MnCN2 (R-3m), temperature: 300
functional: Boltzmann equation in PET-OMat, on a structure that the potential relaxed and DFT didn't
mode-averaged relative phonon linewidth ⟨Γ/ω⟩ (MLFF + BTE, 300 K): 2.00 %
coherence (tunnelling) conductivity normalised to total κ_L at 300 K (BTE, MLIP force constants): 2.00 %
four-phonon scattering fraction for heat-carrying phonons at 300 K (BTE, MLIP): 18.0 %
MFP below which phonons contribute 50% of κ_lat at 300 K (ML potential, BTE): 12.1 nm

SrIrO4 (Cm)
functional: r2SCAN
volumetric mass density: 6.13 g/cm3
E_hull (compound itself excluded from the hull): 168 meV/atom
cohesive energy per atom: 4.85 eV per atom

TmCuTe2 (P2/m)
functional: r2SCAN
K_0: 48 GPa

magnesium monosulfide (MgS) (F-43m), temperature: 300
functional: r2SCAN
c-axis lattice thermal conductivity at 300 K from the Boltzmann transport equation with r2SCAN: 43.22 W/(m K)

CdBe2Te3(100) (P42/mnm)
functional: r²SCAN+rVV10
γ_surf: 0.3 J/m²

NiTi2O5(110) (Cmcm)
functional: r²SCAN+U
IP: 6.8 eV

LiCu2VO4 (I-42m), temperature: 300
functional: Boltzmann equation in r²SCAN+U
r2SCAN+U BTE mode-averaged phonon linewidth normalized by frequency at 300 K: 10.55 %

NbVO4 (I41md)
functional: r²SCAN+U
computed E_g^dir: 1.16 eV

WPtP (Pnma), (210) surface
functional: PBEsol
work function φ: 4.7 eV

Ti4SiN3 (R-3m)
functional: isotropic Eliashberg theory in r²SCAN
T_c obtained from the isotropic Eliashberg equations with the r²SCAN functional: 3.8 K

Tb4Mn3GeO14 (R-3m)
functional: r²SCAN+rVV10
remark: 4f moments left out; the magnetic order is undecided
net magnetization: 0.4 μ_B/atom

CeC (Fm-3m)
functional: r2SCAN
volumetric mass density: 7.21 g/cm3
E_hull (compound itself excluded from the hull): 123 meV/atom
cohesive energy per atom: 5.99 eV per atom
density of states at the Fermi level: 0.57 per eV per atom
experiment: CeC (phase not stated): density = 7.483 g/cm³ (X-ray)

Ta3Nb (Pm-3n), (321) surface
functional: r2SCAN
γ_surf: 2.5 J/m²

AgCuSb2Se4 (P21/c)
functional: r2SCAN
K_0: 38 GPa

Na3Au5S4 (Ccc2), (100) surface
functional: r2SCAN
IP: 4.5 eV

TcAlGe (P4/nmm), pair: Al Ge
functional: a learned potential, in random cells that it relaxed and DFT didn't
MLIP ordering energy (MLIP-relaxed cells, no DFT relaxation): 6 meV/atom